{"compound": "monoclinic Bi2SSe2", "space_group": "C2/m", "method": "GGA-PBEsol", "computed width of the largest electronic gap close to EF [eV]": 0.409, "computed energy separation between the highest filled and lowest empty states [eV]": 0.409}
{"compound": "tetragonal CaPtAl", "space_group": "P4/nmm", "system": "substitutional Hf on the Ca site, 1 in 8", "method": "r²SCAN", "substitution energy [eV]": 0.7}